First-principles data

| Compound | Space group | Functional | Formation energy [eV/atom] |
|---|---|---|---|
| MgCdC | F-43m | r2SCAN meta-GGA | 0.58 |